CH$_{3}$CCH(ads) → CH$_{3}$CC(ads) + H(ads) on Al-terminated θ-phase CuAl$_{2}$(001) by harmonic transition-state theory on rev-vdW-DF2 (remark: this method missed its lab check on barriers) => lg(k$_{fwd}$/s⁻¹) at 200 °C -1.5, lg(k$_{fwd}$/s⁻¹) at 300 °C 1.1, lg(k$_{fwd}$/s⁻¹) at 400 °C 3.0, log₁₀ of the surface reaction probability per collision from the gas phase at 300 °C 0.0
a-InGaZnO$_{4}$ (cooled at 270 K/ps) with interstitial H, 168-atom supercell, sample 4 by r²SCAN (remark: a learned potential made the glass; not checked against measurements) => average site energy over all O sites, referenced to the lowest-energy configuration found, q = +1 0.96 eV, σ(E) across all O sites at charge +1 0.43 eV
amorphous multicomponent oxide with In, Ga and Zn cations in a mole ratio of 4:2:3, O atom (bonded to 2 In and 1 Zn; 2.83 Å from the defect) at an O vacancy holding one H (charge -1; as H on metal; the missing O was bonded to 2 In and 2 Zn; nearest metals Zn at 1.8 Å, Zn at 1.9 Å, In at 2.1 Å, In at 2.5 Å and Zn at 3.6 Å) by r²SCAN (remark: not checked against measurements; a learned potential made the glass; it may ionize in a larger cell; metals trap two of the electrons, and in HSE06 such forms are almost never as stable as charge +1; without the cell's charged background, about 0.2 eV higher per unit of positive charge; with the core hole its sign may differ) => initial-state contribution to the O 1s binding energy shift from the average over O atoms in the defect-free film -0.17 eV, change in the atom's initial-state O 1s binding energy on introducing the defect 0.20 eV
4H-SiC, $\mathrm{N_{i}}$-$\mathrm{N_{i}}$, 4H polytype, charge -2, Cs symmetry, local vibrational mode: the 4th highest of 6 found about its light atoms, mostly of atoms other than the defect's N and N by r²SCAN (remark: further local modes may be missing) => kinetic energy fraction of the mode localized on a C neighbor at 1.44 Å from the defect N 0.65, mode kinetic energy fraction on the larger contributor of 2 nearby Si atoms 0.08, modal KE fraction (nearby Si, lower value of 2) 0.07, fraction of the mode's kinetic energy on the other of the two defect N atoms 0.06, squared amplitude of the normalized mass-weighted eigenvector on a C atom close to the defect 0.03
β-Si$_{3}$N$_{4}$, $\mathrm{V_{Si}}$-$\mathrm{V_{N}}$, charge +1, spin 1, on the N site with 3 Si at a mean 1.73 Å, about C1 symmetry, nucleus: N with 2 Si at 1.71 to 1.72 Å, 3.02 Å from the atom with the most spin by r²SCAN on HSE06 geometries (remark: in a test radical the isotropic part was over 25% off the all-electron value) => a$_{iso}$(¹⁴N) 28.0 MHz, dipolar hyperfine coupling T of ¹⁴N (A∥ = A$_{iso}$ + 2T) 17.6 MHz
bare Cu(111), reaction HfCp(NMe2)3 → C11H22HfN3* + H* (by C-H scission; HfCp(NMe2)3 = (cyclopentadienyl)tris(dimethylamido)hafnium) at a full inhibitor layer of acetylacetone (enol) (bound by Hacac → C5H7O2* + ½ H2; 2.7 per nm²), 1.48 nm² cell, gas at 10 Pa by transition-state theory on r²SCAN+rVV10 (remark: not checked against measurements; a product has no bond to the surface, and might desorb; assumes that the H is carried off; the inhibitors move aside, over an unknown barrier; with estimated vibrations) => log10(net TOF / s⁻¹) at 150 °C, without competing reactions -10.1, log10(net TOF / s⁻¹) at 250 °C, without competing reactions -8.7, log10(net TOF / s⁻¹) at 350 °C, without competing reactions -7.7
amorphous HfO$_{2}$ surface with an OH density of 6.7 nm⁻², reaction O-H* + MoCl5 → O-MoCl4* + HCl at a full inhibitor layer of acetic acid (bound by AcOH + OH* → C2H3O2* + H2O; 6.7 per nm²), less one molecule per cell,, supercell area of 1.19 nm² by optB88-vdW//r²SCAN+rVV10 (remark: not checked against measurements; a surface atom is drawn up, over an unknown barrier; one patch of a glass that a learned potential made; other bonds change too) => reaction energy from the separated reactants to the adsorbed products -1.57 eV, E(separated products) − E(separated reactants) -1.09 eV
Ta(NH)F$_{4}$(ads) on nitrogen-terminated ε-TaN(10-11) by rev-vdW-DF2 (remark: some starts fell apart, so it may be short-lived) => d(Ta_ads–N_surf), shortest 2.12 Å, shortest Ta-Ta bond length at the adsorbate/surface interface 3.01 Å, d(F_ads–Ta_surf), shortest 2.07 Å, d(N_ads–Ta_surf), shortest 2.12 Å, max. Ta-F bond length (adsorbate) 2.15 Å, internal Ta-N bond length of the adsorbate 2.02 Å
cubic Y$_{2}$O$_{3}$ (space group Ia-3), interstitial silicon ($\mathrm{Si_{i}}$) diffusion, path: the lowest for long-range travel, charge +4 by HSE06 (remark: not checked against measurements) => minimum eigenvalue of ΔP$_{ij}$ = P$_{ij}$(saddle) − ⟨P$_{ij}$(ground state)⟩, averaged over orientations, P being the elastic dipole tensor (positive for expansion) -12.4 eV, intermediate principal component of the activation elastic dipole, saddle point minus orientation-averaged ground state (positive if it expands the crystal) -0.8 eV, highest principal value of the activation elastic dipole tensor (saddle point minus orientation-averaged ground state, positive for expansion) 1.3 eV
aqueous conversion of [Ni(C2H3O2)(OH)(H2O)4] (octahedral, triplet, ligand bound by 1 carboxyl O) to [Ni(C2H3O2)(OH)(H2O)3] (square pyramidal, triplet, ligand bound by 1 carboxyl O), balanced by liquid water; ligand, in any protonation state: acetate by PBE0-D3(BJ)/SMD//B3LYP-D4 with no outer waters (remark: not checked against measurements) => change in standard Gibbs free energy at 25 °C 5.6 kJ mol⁻¹
substitutional niobium on the tungsten sublattice of an unsupported 2H-WSe$_{2}$ monolayer at 2% tensile biaxial strain by HSE06 (remark: such values missed their lab check) => (0/−1) thermodynamic transition level above the valence band edge 0.53 eV, (0/−1) thermodynamic transition level below the conduction band edge 1.26 eV, CTL (0/-1) w.r.t. vacuum -5.03 eV
CH$_{3}$O/γ-TiAl(110) (Al-terminated), A = 1.37 nm² by r²SCAN+rVV10//rev-vdW-DF2 (remark: not checked against measurements; at best metastable in rev-vdW-DF2; may be far too high, as forms that rebuild the surface were set aside; the slab's lower magnetic state isn't used) => adsorbate formation energy, averaged over all adsorbates at 17.5/nm², with respect to CH$_{4}$(g), H$_{2}$O(g) and H$_{2}$(g) 1.51 eV
one added water molecule (whole or as two hydroxyls) in amorphous In-Ga oxide (In:Ga = 1:2), Fermi level at the conduction band minimum, against water vapour by HSE06 (relaxed in HSE06) (remark: a learned potential made the glass; not checked against measurements, and a related check on crystals missed; without dispersion) => standard deviation over sites beside voids of the formation energy (charge 0, as two hydroxyls) 0.47 eV, standard deviation over sites beside voids of the formation energy (charge 0, as a whole molecule) 0.33 eV
a proton bound to O at the 180° domain wall on (010) in polar orthorhombic (Pca21) HfO2, with the tetragonal pattern kept and the polar layers in register, charge +1, defect at (0.25, 0.75, 0.25) of the non-polar parent's cell, 3-fold O site, one defect per 53 Å² of wall by r²SCAN+rVV10 (remark: not checked against measurements; the proton changes its anion as the wall passes; a lower form on the path isn't counted; uncorrected for its images' field, which can attract the wall) => defect–wall interaction energy, with attraction counted as positive -0.009 eV
antipolar orthorhombic Pbca ZrO$_{2}$ with cation fractions of 3.12% lutetium and 3.12% tantalum, stress-free, Zr$_{30}$LuTaO$_{64}$ SQS supercell, one configuration by r²SCAN+rVV10 (remark: not checked against measurements) => shortest cell edge in the pseudocubic setting 5.032 Å, middle pseudocubic lattice parameter 5.084 Å, longest pseudocubic lattice parameter 5.259 Å
amorphous SiC:H with a hydrogen content of 42 at.% (simulation cell Si$_{40}$C$_{44}$H$_{60}$), reaction Si-H + HF → Si-F + H2 of one molecule with one Si-H bond, at one 1.48 Å bond picked as typical, with the attacked Si bonded to 1 H and 3 C, and the leaving H to 1 Si, with the molecule beside it, before it reacts by r²SCAN+rVV10 (remark: the glass is a bond-switching model) => Si···H separation of the attacked centre and the leaving atom 1.48 Å, internuclear distance r between the attacked silicon and the fluorine of the attacking molecule 5.94 Å, F(molecule)–H(transferred) distance 0.95 Å, internuclear distance r between the leaving and transferred H atoms 3.79 Å
single Ga-for-Si substitution 0.6 Å beneath the terminating Ni layer of δ-Ni$_{2}$Si(100), crystal axes b, a, c in order of increasing length by r²SCAN+rVV10 on rescaled rev-vdW-DF2 geometries (remark: the same calculation in rev-vdW-DF2 missed its lab check on pure metals) => segregation energy relative to the equivalent site 3.5 Å below the surface (negative if this site is favored) -0.05 eV
α-cristobalite SiO2(101) with 4.9 single silanols per nm², reaction Hf-O-H* + ZrCl4 → Hf-O-ZrCl3* + HCl (next cycle's ligand exchange; following O-H* + HfCl4 → O-HfCl3* + HCl and then O-HfCl3* + H2O → O-HfCl2(OH)* + HCl and then O-HfCl2(OH)* + H2O → O-HfCl(OH)2* + HCl and then O-HfCl(OH)2* + H2O → O-Hf(OH)3* + HCl; the grafted Hf is bonded to one O and one OH of the surface), 1.63 nm² cell by r²SCAN+rVV10 => R(H-Cl) in the transition-state geometry, new bond 1.33 Å, R(Zr-O) in the transition-state geometry, new bond 2.00 Å, TS bond length of the O–H bond that is cleaved 1.70 Å, TS bond length of the Zr–Cl bond that is cleaved 2.89 Å, lower-bound estimate of the transition structure's imaginary frequency 60 cm^-1
the reaction Al(CH3)2* + MoO2I2* → Al(CH3)2I* + MoO2I* on Mo(321) by harmonic transition-state theory on RPBE//rev-vdW-DF2 (remark: the barrier may be too low, as DFT didn't follow the whole path; only an estimate, as no saddle converged) => common logarithm of the rate constant of the forward reaction in s⁻¹ per site, at 200 °C and unit coverages 5.3, common logarithm of the rate constant of the forward reaction in s⁻¹ per site, at 300 °C and unit coverages 6.4, common logarithm of the rate constant of the forward reaction in s⁻¹ per site, at 400 °C and unit coverages 7.3
the reaction Al(CH3)F2* → Al(CH3)F* + F* on Al-terminated Al3Ti(110) by harmonic transition-state theory on RPBE//rev-vdW-DF2 => lg(k$_{fwd}$/s⁻¹) at 200 °C 7.4, lg(k$_{fwd}$/s⁻¹) at 300 °C 8.4, lg(k$_{fwd}$/s⁻¹) at 400 °C 9.1, 300 °C reverse rate constant per site at unit coverages, log10(k/s⁻¹) 11.8, log₁₀ of the surface reaction probability per collision from the gas phase at 300 °C 0.0
Pb adatom on free-standing 1L 1H-WS$_{2}$ with one V_W point defect by rev-vdW-DF2 on r²SCAN+rVV10 geometries (remark: the same calculation in r2SCAN+rVV10 missed its lab check) => depth of the deepest binding site below the free-atom energy (positive if bound) 3.43 eV, transition-state energy relative to the isolated atom, for passage through the sheet -1.86 eV, energy at the most stable site relative to an adatom on the pristine sheet -2.44 eV, ΔE$_{TS}$ for passing through the sheet (ref. adatom on pristine sheet) -0.87 eV
amorphous multicomponent oxide with In, Ga and Zn cations in a mole ratio of 2:3:1, O atom (bonded to 1 In, 1 Ga and 2 Zn; to 1 In, 1 Ga and 1 Zn without the defect; 3.67 Å from the defect) at an O vacancy holding two H (charge 0; as two H on metals; the missing O was bonded to 2 In, 1 Ga and 1 Zn; nearest metals In at 1.8 Å, Ga at 2.1 Å, Zn at 2.4 Å, In at 2.4 Å and In at 3.4 Å) by r²SCAN (remark: not checked against measurements; a learned potential made the glass; with the core hole its sign may differ) => initial-state contribution to the O 1s binding energy shift from the average over O atoms in the defect-free film 0.08 eV, change in the atom's initial-state O 1s binding energy on introducing the defect -0.09 eV
Rb–Zr pair (neutral atoms, isolated), lowest electronic state found, relative to the separated-atom limit by scalar-relativistic CCSD(T) (remark: not checked against measurements) => energy relative to the separated atoms at R = 2.6 Å 0.427 eV, energy relative to the separated atoms at R = 2.8 Å 0.047 eV, energy relative to the separated atoms at R = 3 Å -0.185 eV
gaseous HfF3(OH2), name: aquatrifluorohafnium by ωB97M-V//ωB97X-D3(BJ) (remark: not checked against measurements) => AIE 6.13 eV